1. HgZnSSe(010) slab in #6, 6.0 Å thick: HSE electron affinity 3.9 eV
2. CaLaCuTe3(010) slab in #11, 4.3 Å thick: GGA-PBEsol electron affinity 3.4 eV
3. CuB2C8N8, sheet: HSE electron affinity 6.1 eV
4. Ba2VO4(001) slab in #139, 13.3 Å thick: r²SCAN electron affinity 0.8 eV
5. Mg6Si2N in Fm-3m, (111) surface, 9.8 Å film: r²SCAN electron affinity 3.6 eV
6. trilithium tantalate(010) slab in #12, 7.6 Å thick: r2SCAN+D3(BJ)-ATM electron affinity 4.8 eV
7. Ga4AlPSb4(11-20) slab in #160, 8.5 Å thick: OFR2 electron affinity 3.9 eV
8. orthorhombic AGS(010) slab, 7.9 Å thick: HSE electron affinity 3.8 eV
9. Cs2Ni3S4(110) slab in #69, 5.0 Å thick: HISS (remark: doubtful: the cells may differ in a second way, such as a distortion that only some of them made, so their differences needn't come from the stated change) electron affinity 2.8 eV
10. PbCd3S4 in Cm, (010) surface, 10.5 Å film: N12 electron affinity 3.4 eV
11. LiCaGaN2 in P21/c, (010) surface, 6.9 Å film: PBEsol+D3 electron affinity 2.0 eV
12. AgZnGaSe3(010) slab in #8, 8.0 Å thick: GGA-PBEsol electron affinity 4.1 eV
13. Cd3ZnS3Te in P3m1, (11-20) surface, 8.3 Å film: GGA-PBEsol electron affinity 4.0 eV
14. Na2CN2 in C2/m, (010) surface, 19.8 Å film: GGA-PBEsol electron affinity 1.4 eV
15. BaCuBi in I41md, (110) surface, 10.0 Å film: HSE electron affinity 3.0 eV
16. NaCuC2(110) slab in #123, 13.1 Å thick: r2SCAN+rVV10 electron affinity 3.9 eV
17. Ag2CdGeSe3Te in Cm, (010) surface, 4.2 Å film: GGA-PBEsol electron affinity 4.0 eV
18. BiSb3Se4Te2 in #8, 2D slab, 1L: rVV10 electron affinity 5.0 eV
19. KIn2ClBr2(110) slab in #139, 12.9 Å thick: r²SCAN electron affinity 2.3 eV
20. Ni2PtF8, (001)-oriented film, around 8 Å in thickness, indices relative to the ordered structure's axes, outermost F exchanged for Cl: HISS electron affinity 5.0 eV
21. VPtSe4, 2D slab: HSE (remark: doubtful) electron affinity 4.5 eV
22. BaLaNO(100) slab in #29, 11.1 Å thick: r2SCAN+D3(BJ) electron affinity 1.0 eV
23. RbSb(010) slab in #14, 10.7 Å thick: r²SCAN electron affinity 2.8 eV
24. cesium tetrahydroborate, (001)-oriented film, around 14 Å in thickness, indices relative to the ordered structure's axes, outermost H exchanged for F: HSE electron affinity 1.1 eV